Calculated properties

Calculations on Re₆Fe₆Al₃Ga in Fmm2 with PBEsol yield a density of states within about 0.4 eV of the Fermi level of 0.944 states/eV per atom, a spin polarisation near the Fermi level of -10.89 % and a largest spin moment on one atom of 2.164 μB.
Calculations on LaCu₃ in P6₃/mmc with BEEF-vdW yield a density of states within about 0.4 eV of the Fermi level of 0.574 states/eV per atom.